Relaxed structures from a DFT study of the gas-phase protolysis Ga(C2H5)2Cl + HCl → Ga(C2H5)Cl2 + C2H6

They can include metastable forms and fragments. Learned potentials proposed many of the starting structures.

The reactants' complex (4 C, 2 Cl, 1 Ga and 11 H atoms, singlet), relaxed in ωB97X-D3(BJ):
18
pbc="F F F"
Ga -0.312 -0.15 -0.024
C -1.293 1.544 -0.087
H -2.334 1.302 -0.367
H -0.891 2.137 -0.927
C -1.263 2.348 1.217
H -0.234 2.631 1.491
H -1.669 1.764 2.057
H -1.849 3.278 1.139
C 0.241 -1.438 -1.393
H 0.658 -0.87 -2.242
H -0.679 -1.914 -1.777
C 1.23 -2.501 -0.904
H 2.169 -2.045 -0.552
H 1.49 -3.216 -1.702
H 0.817 -3.075 -0.06
Cl -0.172 -0.976 2.03
Cl 2.214 0.906 0.511
H 1.875 0.275 1.589
